Q: What does HSE06+SOC give for electrons in wurtzite MgSe (P63mc)?
A: The Seebeck coefficient α for a doping density of 1e+18/cm³ at room temperature is -294 μV K⁻¹, the Seebeck coefficient α for a doping density of 1e+19/cm³ at room temperature is -120 μV K⁻¹ and the Seebeck coefficient α for a doping density of 1e+20/cm³ at room temperature is -31 μV K⁻¹.

Task: estimate the r2SCAN result for K2BeC4O8 (Pnma, no. 62).
Answer: u_rms(K) along a at 298 K 0.139 Å, rms vibrational amplitude of K in the b direction at 298 K 0.141 Å, rms displacement of K along c at 298 K 0.140 Å, u_rms(Be) along a at 298 K 0.128 Å, rms vibrational amplitude of Be in the b direction at 298 K 0.126 Å and rms displacement of Be along c at 298 K 0.117 Å